formula, symmetry, functional, B_0 [GPa]
Ba4 Cl1 Sb1 Te2, I4/mmm, PET-MAD-S 1.6 (machine-learned potential), 28
HfAu4Ga, Cmmm, DFT-PBEsol, 158
Zn5CdTe6, P31m, DFT-PBEsol, 48
Al2 Ga1 N2 P1, P21, DFT-PBEsol, 148
Co4MnFe3, Im-3m, MEAM (force field), 207
Ni1 Sc2 Tl1, P4/mmm, DFT-HSE06, 86
O3 Pb1 Ta1, Pm-3m, DFT-PBEsol, 206
Fe1 Mn2, C2/c, PET-OMat-S (machine-learned potential), 138